Simulation summary

LiTlUBr6 (P-31c) was studied in r²SCAN+U, where its net spin moment equals 0.22 Bohr magnetons per atom.

Within DFT (r2SCAN), tetragonal Ag₆SrSb₂ (P4/mmm, tetragonal) is found to have a bulk modulus B of 59 GPa.

orthorhombic plutonium(III) selenide (Pnma, orthorhombic) was studied in r²SCAN+rVV10, where its Fermi-level DOS projected onto Pu 6d orbitals (per eV per Pu atom) equals 0.008, its Fermi-level DOS projected onto Pu 5f orbitals (per eV per Pu atom) equals 0.11 and its Fermi-level DOS projected onto Se 4p orbitals (per eV per Se atom) equals 0.003.

WAlB4 (Immm) was studied in DFT (r2SCAN), where its Fermi-level DOS projected onto W 5d orbitals (per eV per W atom) equals 1.09, its Fermi-level DOS projected onto Al 3p orbitals (per eV per Al atom) equals 0.056 and its Fermi-level DOS projected onto B 2p orbitals (per eV per B atom) equals 0.11.

Within r²SCAN+rVV10, triclinic C₂₂H₄₀N₁₀O₈ (P1̄, triclinic) is found to have a nearest-neighbour H–O distance of 0.97 angstrom, a nearest-neighbour H–N distance of 1.01 angstrom, a nearest-neighbour C–H distance of 1.08 angstrom, a nearest-neighbour C–O distance of 1.26 angstrom, a nearest-neighbour C–N distance of 1.33 angstrom and a nearest-neighbour spacing d(C–C) of 1.39 angstrom.

monoclinic SnH₅C₂PO₃ (Cc, monoclinic) was studied in r²SCAN+rVV10, where its mh* (15° from c) equals 2.3 m₀, its hole eff. mass (15° from bc-plane normal) equals 7.0 m₀ and its b-axis hole effective mass equals 16 m₀.

monoclinic BiSc₆As₂Se₃ (C2/m, monoclinic) was studied in DFT (r2SCAN), where its absorption cross section per unit volume of a small sphere in water from 400 to 700 nm equals 14 μm²/μm³ and its absorption cross section per unit volume of a small sphere in water from 700 to 1350 nm equals 13 μm²/μm³.

Within DFT (r2SCAN), hexagonal GaAuCu₆ (P6̄m2, hexagonal) is found to have a nearest-neighbour spacing d(Cu–Cu) of 2.52 angstrom, a nearest-neighbour Cu–Au distance of 2.62 angstrom and a nearest-neighbour Cu–Ga distance of 2.62 angstrom.

Within DFT (r2SCAN), tetragonal Au₂Pd₆Ca (P4₂/mnm, tetragonal) is found to have a g(EF) of 0.77 per eV per atom.

Within DFT (r2SCAN), hexagonal OsK₂O₃ (P6₃/m, hexagonal) is found to have a formation energy relative to the convex hull of 43 meV atom⁻¹, a cohesive energy of the solid of 4.50 eV per atom, a density of 4.10 g/cc and an E_form (SOC) of -1.432 eV per atom.

tetragonal Ga₄RhSc₅ (P4/mmm, tetragonal) was studied in DFT (r2SCAN), where its atomic volume equals 18.2 Å³/atom.

Within r²SCAN+rVV10, monoclinic HAsTeO₅ (P2₁/c, monoclinic) is found to have a 1s-projected electron count per H site in the occupied bands of 0.3, a normalized first moment of the occupied H 1s projected density of states about the VBM of -7.15 eV, a 4s-projected electron count per As site in the occupied bands of 0.5, a normalized first moment of the occupied As 4s projected density of states about the VBM of -9.29 eV, a 4p-projected electron count per As site in the occupied bands of 1.2 and a normalized first moment of the occupied As 4p projected density of states about the VBM of -5.28 eV.

monoclinic Cu₂Pd₈Ti (C2/m, monoclinic) was studied in DFT (r2SCAN), where its 3d-projected electron count per Ti site in the occupied bands equals 2.6, its mean energy of the filled titanium 3d states measured from the Fermi level equals -2.71 eV, its 4d-projected electron count per Pd site in the occupied bands equals 9.3, its mean energy of the filled palladium 4d states measured from the Fermi level equals -2.80 eV, its 3d-projected electron count per Cu site in the occupied bands equals 9.8 and its mean energy of the filled copper 3d states measured from the Fermi level equals -2.15 eV.

Within DFT (r2SCAN), RbAsBrF3 (P-1) is found to have a principal EFG component Vzz at the Rb site of 1.54 ×10²¹ V/m², a quadrupole asymmetry parameter for rubidium of 0.19, an unsigned quadrupole coupling constant (QCC) of Rb of 4.98 MHz, a highest Rb NQR frequency of 2.51 MHz, a principal EFG component Vzz at the As site of -23.3 ×10²¹ V/m² and a quadrupole asymmetry parameter for arsenic of 0.12.

Zr3AsSe3 (I4132) was studied in DFT (r2SCAN), where its shear modulus equals 49.6 GPa, its elastic modulus (E) equals 122 GPa, its lateral contraction ratio ν equals 0.23, its density equals 6.13 g/cc, its hydrostatic bulk modulus equals 74.2 GPa and its elastic anisotropy (universal index) equals 0.87.

Within r²SCAN with spin–orbit coupling, cubic TcFr₂Br₆ (Fm3̄m, cubic) is found to have a magnetic anisotropy energy density of 0.025 MJ/m³ and a magneto-crystalline anisotropy energy E_MCA of 0.048 meV per magnetic atom.

Within r²SCAN+rVV10 shifted to the HSE06 gap, monoclinic CdCe₂Rb₂Se₆ (C2/m, monoclinic) is found to have a long-wavelength limit of the optical refractive index n∞ of 2.46, a high-frequency relative permittivity of 6.05, a RI at 589 nm of 3.45, a birefringence Δn at long wavelengths of 0.336, a birefringence Δn at 589 nm of 1.288 and a threshold energy for direct absorption of 1 per micrometer of 2.04 eV.

ErHBrCl (P-3m1) was studied in r²SCAN+rVV10, where its atomic volume equals 20.1 Å³/atom.

Hg7InS6Cl5 (P-1) was studied in r²SCAN+rVV10, where its 5d-projected electron count per Hg site in the occupied bands equals 9.9, its normalized first moment of the occupied Hg 5d projected density of states about the VBM equals -6.07 eV, its 5s-projected electron count per In site in the occupied bands equals 0.9, its normalized first moment of the occupied In 5s projected density of states about the VBM equals -6.67 eV, its 5p-projected electron count per In site in the occupied bands equals 1.5 and its 3p-projected electron count per S site in the occupied bands equals 4.8.

Within DFT (r2SCAN), tetragonal PdOsZr₂Sb₂ (I4̄2d, tetragonal) is found to have a formation enthalpy of -0.82 eV per atom.

Within r²SCAN+rVV10, orthorhombic tetrachlorodiborane(4) (Pbca, orthorhombic) is found to have an electron effective mass along b of 0.77 m₀, an electron effective mass along a of 2.5 m₀ and a c-axis electron effective mass of 4.5 m₀.

Hg3AsSe4Br (P63mc) was studied in r²SCAN+rVV10, where its atomic volume equals 27.4 Å³/atom.

Within hybrid DFT (HSE06), tetragonal WScMnO₆ (P4₂nm, tetragonal) is found to have a computed min. direct gap of 2.79 eV and a computed band gap in the presence of spin-orbit coupling of 2.75 eV.

tetragonal Pb₂PdNiSc₂Li₂ (P4̄m2, tetragonal) was studied in r²SCAN shifted to the HSE06 gap with spin–orbit coupling, where its long-wavelength limit of the optical refractive index n∞ equals 4.74, its high-frequency relative permittivity equals 22.5, its RI at 589 nm equals 4.58, its birefringence Δn at long wavelengths equals 0.029, its birefringence Δn at 589 nm equals 0.258 and its threshold energy for direct absorption of 1 per micrometer equals 0.81 eV.